Simulation summary

DFT-r2SCAN gives a neutral Va_O center in PaVO5 (space group Pma2) (O-rich limit) a defect formation enthalpy ΔHf of 1.86 eV. DFT-r2SCAN predicts that a neutral Vac_Ge center in Mo2GeC (space group P63/mmc) (Ge-rich limit) has a defect formation enthalpy ΔHf of 0.98 eV. r2SCAN+U predicts that a neutral Va_V center in LiMg4AlV4O10 (space group P21/m) (V-rich limit) has a defect formation enthalpy ΔHf of 0.93 eV. DFT-r2SCAN predicts that a neutral Sc vacancy in O3-NaScO2 (space group R-3m) (Sc-rich) has a defect formation enthalpy ΔHf of 13.99 eV. DFT-r2SCAN predicts that a neutral Vac_N center in LiSi6N4 (space group Cc) (N-rich limit) has a defect formation enthalpy ΔHf of 4.31 eV. r2SCAN+rVV10 gives a neutral Te vacancy in Ba3MgCdSb2Te2 (space group R3m) (Te-rich) a defect formation enthalpy ΔHf of 4.34 eV. r2SCAN+rVV10 gives a neutral Vac_La center in La4YAu2Bi (space group I4/mcm) (La-rich limit) a defect formation enthalpy ΔHf of 2.02 eV. DFT-r2SCAN gives a neutral Vac_C center in W5Re2C7 (space group C2) (C-rich limit) a defect formation enthalpy ΔHf of 2.42 eV.